According to LAK on r2SCAN geometries, an O atom (bonded to 1 In, 1 Ga and 1 Zn; 2.55 Å from the defect) at interstitial H (charge -1; as a hydroxyl; nearest metals In at 2.5 Å, Zn at 2.6 Å, In at 2.7 Å, In at 2.7 Å and Zn at 2.8 Å) in amorphous In-Ga-Zn-O (In:Ga:Zn = 1:2:1) (remark: such values missed their lab check; a learned potential made the glass; it may ionize in a larger cell; metals trap two of the electrons, and in HSE06 such forms are almost never as stable as charge +1; includes a lasting rearrangement of the glass; the sign means little, as η is near 1) has a C_Q(¹⁷O) of 3.59 MHz. At the RPBE on rescaled r2SCAN geometries level, a freestanding 1.26-nm-thick (100)-oriented thin film of AlCu₃ (space group Pmmn) (6 atomic planes, setting with b longer than a, at 300 K, conduction along [010]) (remark: not checked against measurements) shows a G_ball/W of 14.2 G₀/nm, a ballistic conductance per unit area of 0.857 ×10¹⁵ S/m², a ratio of ballistic conductance per cross-sectional area to that of the bulk of 0.899 and a bulk-normalized conductivity (CRTA, same τ as bulk) of 0.751. According to HSE06 hybrid DFT, Si-site Hf neighboring Na in an interstitial position (Hf_{Si}–Naᵢ) in alpha-quartz SiO₂ (space group P3₂21) (total magnetic moment 0 μB for q = +1 and 1 μB for q = 0) (remark: one charge is never the lowest (negative U); from an extrapolated curve; such barriers missed their lab check, and real ones can be far lower) has a classical barrier for electron capture at charge state +1 (configuration-coordinate diagram) of 0.06 eV and an Eb (Marcus), electron capture, q = +1 of 0.06 eV. According to r2SCAN meta-GGA, In-site Au (Au_{In}) in cubic InP (space group F4̄3m) (in the q = -2 charge state) (remark: such values missed their lab check, which had only other elements; one k-point can split like atoms by about 0.3 eV) has a mean initial-state P 2p binding energy shift of 4 atoms at 2.4 Å from the defect centre, relative to the pristine crystal of -0.64 eV and a mean initial-state In 3d binding energy shift of 11 atoms at 4.1 Å from the defect centre, relative to the pristine crystal of -0.58 eV.